We ran r2SCAN shifted to the HSE06 gap on K4Er3ScO8 in R-3m and found that its refractive index at long wavelengths is 1.81, its electronic permittivity is 3.28, its refractive index at 589 nm is 1.84, its birefringence at long wavelengths is 0.071, its birefringence at 589 nm is 0.076 and its Abbe number is 43.

We ran r2SCAN+U shifted to the HSE06 gap on CsBa2Fe2F11 in I4/mmm and found that its refractive index at long wavelengths is 1.51, its electronic permittivity is 2.28, its refractive index at 589 nm is 1.52, its birefringence at long wavelengths is 0.003, its birefringence at 589 nm is 0.002 and its Abbe number is 57.